Calculations on an isolated sheet of nickel(II) bromide (180°-twisted bilayer with Br directly above non-interfacial Br) with SevenNet-l3i5+D3(BJ) (machine-learned potential) yield a bilayer binding energy of 0.250 J/m2. Calculations on ZnMnSeS (P3m1) (2 + 2 superlattice) with DFT (LDA) yield a maximum spin magnetic moment on a single atom of 4.784 μB. In experiments on GaInO3 (β-Ga2O3 type, C2/m), the band gap is 3.3 eV (approximate). With DFT (r2SCAN), we obtain for hexagonal GaInO3 (P63/mmc) a calculated E_gap of 2.17 eV. With DFT (LDA), we obtain for an isolated sheet of gallium selenide (bilayer, 180° twist, Se above a hollow site) an electron affinity (EA) of 4.10 eV. Calculations on orthorhombic Ir2Pd3 (Immm) with MACE-MPA-0 (machine-learned potential) yield a cell volume per atom of 14.8 Å3/atom. Calculations on tetragonal Cs2Na2TeS (P4mm) (superlattice, 1/1 stacking) with PBE+D3(BJ) yield a hole effective mass (harmonic mean over directions) of 1.060 m₀, a Hill-averaged shear modulus GH of 9.76 GPa, an E_VRH of 25.06 GPa, a Γ-point frequency of the computational cell's topmost phonon branch of 198.8 cm⁻¹, a Poisson's ratio (Hill) of 0.285 and a longitudinal sound speed in the polycrystalline material of 2.909 km s⁻¹. Calculations on orthorhombic BaEuCoAgAs2 (Pmm2) (superlattice, 1/1 stacking) with DFT (PBEsol) yield a net spin moment of 1.23 μB per atom. Calculations on RbCuS2 (Cmcm) with DFT (r2SCAN) yield a ρ of 2.769 g cm⁻³, a mean nearest-neighbour distance of 2.491 Å, a lattice constant a of 5.779 Å, a unit cell dimension b of 13.35 Å, a lattice parameter c of 6.630 Å and an average distance from Rb to its 8 nearest neighbors of 3.486 Å. Experimentally, Ga2O3 (β, C2/m) has an electron mass of 0.28 m_e. With DFT (PBEsol), we obtain for orthorhombic gallium(III) oxide (Cmc21) an average electron effective mass of 0.33 m₀. With DFT (PBEsol), we obtain for orthorhombic Fe4Co2AgAu (Pmmm) (superlattice, 1/1 stacking) a net spin moment of 1.76 μB per atom. Calculations on tetragonal SrCaCo2O4 (P4/mmm) (superlattice, 1/1 stacking) with BLYP yield a cell volume per atom of 13.1 Å3/atom. With MACE-MPA-0 (machine-learned potential), we obtain for monoclinic GaSbSe3 (Cc) a formation enthalpy of -0.38 eV per atom.